Calculated properties

optPBE-vdW predicts that MoFe₂Si in I4/mmm has an average DOS within approximately ±0.4 eV of the Fermi level of 0.845 states/eV per atom, a spin polarisation in the vicinity of the Fermi level of 68.85 % and a highest spin moment of any atom of 0.907 μ_B.

hybrid DFT (HSE06) predicts that HfCo₂Au in P4/mmm has an average DOS within approximately ±0.4 eV of the Fermi level of 0.429 states/eV per atom, a spin polarisation in the vicinity of the Fermi level of -22.42 % and a highest spin moment of any atom of 1.504 μ_B.

DFT (r2SCAN) gives TaW₂Ti in Imm2 an average DOS within approximately ±0.4 eV of the Fermi level of 0.867 states/eV per atom.

LAK predicts that VCrW in Fmm2 has an average DOS within approximately ±0.4 eV of the Fermi level of 0.589 states/eV per atom.

DFT (LDA) gives Sn₂TiSe₆ in C2/m an average DOS within approximately ±0.4 eV of the Fermi level of 0.346 states/eV per atom.

DFT (r2SCAN) predicts that Ta5VSn6 in C2/m has an average DOS within approximately ±0.4 eV of the Fermi level of 0.531 states/eV per atom, a highest Gamma-point phonon wavenumber of the calculated cell of 250.4 cm^-1 and an energy of mixing ΔE_mix (reference states: VSn and TaSn, both in space group P6/mmm) of 10.26 meV atom⁻¹.

DFT (LDA) gives Mn2Mo in Fmmm (remark: doubtful) an average DOS within approximately ±0.4 eV of the Fermi level of 1.601 states/eV per atom, a spin polarisation in the vicinity of the Fermi level of 22.07 % and a highest spin moment of any atom of 1.983 μ_B.

SG4 predicts that TaVMn₂ in Cmmm has an average DOS within approximately ±0.4 eV of the Fermi level of 0.468 states/eV per atom.

WC gives AlIn₂P₃ in P6₃22 an average DOS within approximately ±0.4 eV of the Fermi level of 0.351 states/eV per atom.

PBEsol+SOC gives ScRhNi2 in P4/mmm an average DOS within approximately ±0.4 eV of the Fermi level of 1.120 states/eV per atom, a highest spin moment of any atom of 0.328 μ_B and a largest orbital moment magnitude on any atom of 0.022 μ_B.

DFT (r2SCAN) gives Ca6MgCd3Al2 in I4mm an average DOS within approximately ±0.4 eV of the Fermi level of 0.559 states/eV per atom, a highest Gamma-point phonon wavenumber of the calculated cell of 220.2 cm^-1 and an energy of mixing ΔE_mix (reference states: Ca₃Mg₂Al and Ca₃Cd₂Al, both in space group P4/mmm) of 1.370 meV atom⁻¹.

WC predicts that TaV₂C₃ in P-6m2 has an average DOS within approximately ±0.4 eV of the Fermi level of 0.732 states/eV per atom, a spin polarisation in the vicinity of the Fermi level of 4.09 % and a highest spin moment of any atom of 0.625 μ_B.